First-principles data

half-Heusler TiNiSn (F-43m), (100) surface, ending in TiSn over Ni, from the bulk band edges / r2SCAN / EA 4.03 eV
cubic Ba2CoWO6 (Fm-3m), (100)-oriented surface, a half layer of Ba termination above O, from the bulk band edges / HSE06 / EA 0.48 eV
orthorhombic MgCuP (Pnma), (100)-oriented surface, Mg termination above Cu, from the bulk band edges / HSE06 / EA 2.24 eV
orthorhombic Ba2SrAs4 (Fdd2), (100)-oriented surface, As termination above As and Ba2Sr, from the bulk band edges / r²SCAN+rVV10 / EA 2.59 eV
LaAgZnAs2 (P3m1), (10-12) surface, ending in As over Ag, from the bulk band edges / HSE06 / EA 3.29 eV
monoclinic Na2LiAlF6 (P21/c), (10-1)-oriented surface, F termination above F, from the bulk band edges / HSE06 / EA 0.52 eV
monoclinic Mg2Ti3O8 (C2/m), (100)-oriented surface, Mg termination above 4 O, from the bulk band edges / r2SCAN / EA 2.99 eV
tetragonal ErZnAsO (P4/nmm), (101)-oriented surface, As termination above ZnO, from the bulk band edges / HSE06 (remark: 4f levels left out) / EA 3.37 eV
hexagonal La3AgGeS7 (P63), (11-20)-oriented surface, a half layer of Ag2Ge2S2 termination above S, from the bulk band edges / r2SCAN / EA 3.50 eV
monoclinic InNbO4 (C2/m), (110)-oriented surface, O termination above O and In, from the bulk band edges / HSE06 / EA 3.01 eV
double perovskite Ba2NiMoO6 (Fm-3m), (100)-oriented surface, a half layer of Ba termination above O, from the bulk band edges / r²SCAN+U / EA 1.12 eV
rhombohedral RbSbF6 (R-3), (11-20)-oriented surface, F termination above F and F, from the bulk band edges / HSE06 / EA 3.79 eV
orthorhombic Li3SbS3 (Pna21), (100)-oriented surface, S termination above Li, from the bulk band edges / HSE06 / EA 2.94 eV
orthorhombic CuAlTeSe (I212121), (101)-oriented surface, Cu termination above Te, from the bulk band edges / HSE06 / EA 3.71 eV
orthorhombic NaEuAsS4 (Ama2), (120)-oriented surface, a half layer of S termination above a half layer of EuS2, a half layer of S and As, from the bulk band edges / r2SCAN / EA 4.77 eV
triclinic Lu4Zr3O12 (P1), (1-32)-oriented surface, O termination above Lu4Zr3O11, from the bulk band edges / HSE06 / EA 0.74 eV
trigonal YCrSeO6 (P-31c), (0001)-oriented surface, a half layer of CrSe termination above 3 O, from the bulk band edges / HSE06 / EA 2.31 eV
monoclinic ZnNbO3F (C2/m), (001)-oriented surface, O termination above O and ZnNbF, from the bulk band edges / HSE06 / EA 2.56 eV
rhombohedral Ag3BiTe3 (R-3), (10-11)-oriented surface, Te termination above Ag, from the bulk band edges / r²SCAN+rVV10 / EA 4.16 eV
orthorhombic LaBO3 (Pnma), (100)-oriented surface, BO3 termination above 2 La, from the bulk band edges / r2SCAN / EA 1.01 eV
triclinic Sr2Sn(Se4)(OH)6·6H2O (P-1), (1-10)-oriented surface, H (out of OH3) termination above O, H, Sr, OH2 (out of OH3) and 2 O, from the bulk band edges / HSE06 / EA 3.49 eV
Ag2SnTeS2 (Cmc21), (100) surface, ending in Ag over S, from the bulk band edges / r²SCAN+rVV10 / EA 4.80 eV
monoclinic CsNb(PO4)2 (C2/m), (001)-oriented surface, a half layer of Cs termination above O, from the bulk band edges / r2SCAN / EA 2.63 eV
tetragonal KInTe2 (I4/mcm), (100)-oriented surface, Te termination above KIn, from the bulk band edges / HSE06 / EA 4.09 eV